(010) orthorhombic In2GaN2As surface (Imm2, No. 44), 7.5 Å film by PET-OMat-S (machine-learned potential) -> surface energy per unit area 0.8 J m⁻²
(11-20) rhombohedral NiAl3 surface (R-3m, No. 166), 8.6 Å film by SevenNet-l3i5 (machine-learned potential) -> surface energy per unit area 1.2 J m⁻²
Te5Se (P2), (100) surface, 11.6 Å film by PBE+D3 -> surface energy per unit area 0.6 J m⁻²
InGaAs2 (Cm), (010) surface, 6.2 Å film by r²SCAN+D3(BJ) (remark: doubtful: it includes the strain energy of another functional's geometry) -> surface energy per unit area 0.8 J m⁻²